Calculated properties

Formula	Symmetry	Method	Atomization energy per atom [eV atom⁻¹]	Fermi-level density of states [per eV per atom]
Zr3Au2C2	R-3m	r2SCAN	6.40	0.295